DFT results

Task: estimate the r2SCAN meta-GGA result for CaGaGeZn2 in Imm2.
Answer: plasma frequency 4.82 eV, rms Fermi velocity 9.55 ×10⁵ m/s, resistivity times mean free path 21.6 ×10⁻¹⁶ Ω m², lowest plasma frequency 2.91 eV, highest plasma frequency 5.71 eV and resistivity times mean free path along best axis 15.6 ×10⁻¹⁶ Ω m²

Task: estimate the r2SCAN+rVV10 result for C11H11Cl4N3OPd in P-1.
Answer: mean Bader basin volume (Pd) 17.5 Å³, mean Bader basin volume (C) 9.2 Å³, mean Bader basin volume (O) 17.1 Å³, mean Bader basin volume (N) 13.3 Å³, mean Bader basin volume (H) 4.6 Å³ and mean Bader basin volume (Cl) 30.2 Å³